First-principles data

Cu(111) surface alloy with 25 at.% Al in the outermost layer | r2SCAN+rVV10 (remark: the added element's arrangement is assumed) | d-band centre of top-layer Cu relative to the Fermi level: -2.85 eV